According to r²SCAN+rVV10, the reaction O-Ni(iPr-amd)* + N2H4 → O-Ni(NHNH2)* + HiPr-amd (co-reactant's ligand exchange; following O-H* + Ni(iPr-amd)2 → O-Ni(iPr-amd)* + HiPr-amd; the grafted Ni is bonded to one O and one OH of the surface; iPr-amd = N,N'-diisopropylacetamidinato) on α-cristobalite SiO₂(101) surface with a single-silanol density of 4.9 nm⁻² (A = 1.63 nm² per surface cell) (remark: not checked against measurements; the reference surface isn't in its lowest form; the reference surface relaxed to a lower form; the surface rearranged as it relaxed) has a pre-reaction adsorption energy, negative when bound of -1.36 eV, a reaction energy ΔE, separated reactants → separated products of 1.32 eV, a reaction energy from separated reactants to separated products, best site found of 0.55 eV, a reaction energy from separated reactants to adsorbed products, before desorption of -0.58 eV and an energy required to desorb the gaseous product of 1.91 eV.